{"compound": "amorphous SiO2 with a surface OH density of 4.1 nm⁻²", "system": "band of the O-H stretch of hydrogen-bonded OH bonded to Si (the 3rd highest in wavenumber of 3 such; one mode per cell) at the reacting site after the step O-H* + SiMe3(OEt) → O-SiMe2(OEt)* + CH4, 1.5 nm² cell", "method": "r2SCAN+rVV10", "remark": "one small patch, and a learned potential made the glass; the product may have lower forms", "mean bond distance of the stretching bonds [Å]": 0.989, "Cartesian interatomic force constant along the bond [eV/Å²]": 36.8, "H-bond length d(H···O) [Å]": 1.69}